Computed values

compound  system  functional  remark  result
amorphous InGaZnO4 (cooled at 270 K/ps)  O atom (bonded to 2 Ga and 1 Zn; 2.79 Å from the defect) at an O vacancy holding two H (charge +2; as one H on metal and a hydroxyl; the missing O was bonded to 1 In, 1 Ga and 2 Zn; nearest metals Ga at 1.8 Å, In at 2.1 Å, Zn at 2.4 Å, Zn at 2.5 Å and In at 3.5 Å)  LAK on r2SCAN geometries  such values missed their lab check; a learned potential made the glass  NQCC C_Q for ¹⁷O 5.67 MHz
amorphous In-Ga mixed oxide with a molar In-to-Ga ratio of 1:1  O atom (bonded to 1 In and 2 Ga; 3.25 Å from the defect) at an O vacancy (charge 0; the missing O was bonded to 3 In; nearest metals In at 1.8 Å, In at 2.0 Å, In at 2.0 Å, Ga at 3.2 Å and In at 3.6 Å)  HSE06 on r2SCAN geometries  such values missed their lab check; a learned potential made the glass  NQCC C_Q for ¹⁷O 6.88 MHz
amorphous mixed oxide of indium, gallium and zinc in the atomic proportions 3:1:1  O atom (bonded to 4 In; 3.15 Å from the defect) at interstitial H (charge +1; as a hydroxyl; nearest metals In at 2.5 Å, Ga at 2.6 Å, In at 2.7 Å, In at 2.7 Å and In at 2.8 Å)  LAK on r2SCAN geometries  such values missed their lab check; a learned potential made the glass  NQCC C_Q for ¹⁷O 2.27 MHz
amorphous In-Ga-Zn oxide (In:Ga:Zn = 2:1:1)  O atom (bonded to 2 In and 1 Ga; 3.41 Å from the defect) at an O vacancy (charge +2; the missing O was bonded to 2 In and 1 Ga; nearest metals In at 2.2 Å, Ga at 2.9 Å, Zn at 3.2 Å, In at 3.4 Å and Ga at 3.8 Å)  r2SCAN  such values missed their lab check; a learned potential made the glass  NQCC C_Q for ¹⁷O 4.78 MHz; quadrupolar asymmetry 0.12
amorphous mixed oxide of indium, gallium and zinc in the atomic proportions 5:1:3  O atom (bonded to 2 In and 2 Zn; to 3 In and 1 Zn without the defect; 2.61 Å from the defect) at an O vacancy (charge +2; the missing O was bonded to 3 In and 1 Zn; nearest metals Zn at 2.1 Å, In at 2.5 Å, In at 2.8 Å, In at 2.9 Å and Zn at 3.2 Å)  r2SCAN  such values missed their lab check; a learned potential made the glass; includes a lasting rearrangement of the glass  NQCC C_Q for ¹⁷O 2.38 MHz; quadrupolar asymmetry 0.53
amorphous In-Ga-Zn oxide (In:Ga:Zn = 1:3:2)  O atom (bonded to 1 In and 2 Ga; 2.65 Å from the defect) at an O vacancy holding two H (charge 0; as two H on metals; the missing O was bonded to 2 Ga and 1 Zn; nearest metals Ga at 1.7 Å, Zn at 2.0 Å, Ga at 2.0 Å, Ga at 3.1 Å and In at 3.4 Å)  LAK on r2SCAN geometries  such values missed their lab check; a learned potential made the glass  NQCC C_Q for ¹⁷O 5.02 MHz
Ga₂O₃ (amorphous)  O atom (bonded to 3 Ga; 3.19 Å from the defect) at interstitial H (charge +1; as a hydroxyl; nearest metals Ga at 2.4 Å, Ga at 2.5 Å, Ga at 2.6 Å, Ga at 2.7 Å and Ga at 3.2 Å)  LAK on r2SCAN geometries  such values missed their lab check; a learned potential made the glass  NQCC C_Q for ¹⁷O 5.50 MHz
amorphous mixed oxide of indium, gallium and zinc in the atomic proportions 2:2:1  O atom (bonded to 1 In, 2 Ga and 1 Zn; 3.49 Å from the defect) at interstitial H (charge -1; as a hydroxyl; nearest metals In at 2.5 Å, In at 2.7 Å, Ga at 2.8 Å, In at 2.8 Å and In at 2.9 Å)  HSE06 on r2SCAN geometries  such values missed their lab check; a learned potential made the glass; metals trap two of the electrons, and in HSE06 such forms are almost never as stable as charge +1  NQCC C_Q for ¹⁷O 2.22 MHz
amorphous mixed oxide of indium, gallium and zinc in the atomic proportions 1:1:4  O atom (bonded to 1 In and 3 Zn at 1.97 to 2.12 Å), quenched structure 3, no defects  HSE06 on r2SCAN geometries  such values missed their lab check; a learned potential made the glass  NQCC C_Q for ¹⁷O 2.27 MHz
In₂O₃ (amorphous)  O atom (bonded to 4 In; 3.10 Å from the defect) at an O vacancy (charge +2; the missing O was bonded to 4 In; nearest metals In at 2.5 Å, In at 2.6 Å, In at 2.6 Å, In at 2.8 Å and In at 3.3 Å)  HSE06 on r2SCAN geometries  such values missed their lab check; a learned potential made the glass  NQCC C_Q for ¹⁷O -2.03 MHz